{"formula": "Al2Tc", "sg": "P6222, no. 180", "xc": "phonons alone in PBEsol, at 300 K", "electron mean free path λ (300 K) [nm]": 4.0}
{"formula": "Y3RhO", "sg": "Pnma", "xc": "phonons alone in PBEsol, at 300 K", "electron mean free path λ (300 K) [nm]": 2.0}